compound; symmetry; system; theory; remark; result
(11-20) rhombohedral Al2CuAg2 surface; R3m; 4.3 Å thick layer; HISS; doubtful: it includes the strain energy of another functional's geometry; surface energy 1.08 J/m2
(110) orthorhombic MoV2Si surface; Ama2; 7.7 Å thick layer; DFT-r2SCAN; -; work function 4.17 eV
(10-11) trigonal dititanium nitride surface; P-31m; 12.9 Å thick layer; r²SCAN+D3(BJ); -; surface energy 2.89 J/m2
tetragonal ZnPt2Rh; I4/mmm; -; PET-OMat-S (machine-learned potential); -; lowest optical phonon at the zone centre (negative if imaginary) 92.23 cm⁻¹